Computed values

(-111)-oriented monoclinic HfO2 after surface hydroxylation (2.3 × 10¹⁴ terminal and 2.3 × 10¹⁴ bridging OH groups/cm²), surface O atom (bonded to 3 Hf, and to Zr of the adsorbate; 1.3 Å below the adsorbate-free surface's top heavy atom) beside reacted ZrCl4 (split into Cl3Zr (on Hf and O) and Cl (on Hf)), surface coverage 0.76 nm⁻² by HSE06 ΔSCF on r2SCAN+rVV10 geometries (remark: its lab check passed, but had no case like this; other products may be lower) => core-level O 1s binding energy (from the vacuum level of the adsorbate-free surface, calibrated to one measured line) 535.66 eV, core-level O 1s binding-energy shift (relative to the substrate's own line) 0.46 eV
amorphous SiO2 with a surface OH density of 4.1 nm⁻², surface O atom (bonded to Si, and to Zr of the adsorbate; 0.4 Å below the adsorbate-free surface's top heavy atom; one of 2 alike) beside the adsorbed product of the step O-H* + O-Zr(NMe2)3* → (O)2Zr(NMe2)2* + HNMe2 (earlier: Zr(NMe2)4 binds at O-H and loses NMe2 as HNMe2), surface coverage 0.69 nm⁻² by HSE06 ΔSCF on r2SCAN+rVV10 geometries (remark: its lab check passed, but had no case like this; one small patch, and a learned potential made the glass; the surface is metastable, as it has a lower form; the product may have lower forms) => core-level O 1s binding energy (from the vacuum level of the adsorbate-free surface, calibrated to one measured line) 536.73 eV, core-level O 1s binding-energy shift (relative to the substrate's own line) -1.44 eV